Simulation summary

Compound; Symmetry; Theory; Calculated Eg^dir [eV]
Li5Tl3Br12; P-1; HSE; 2.47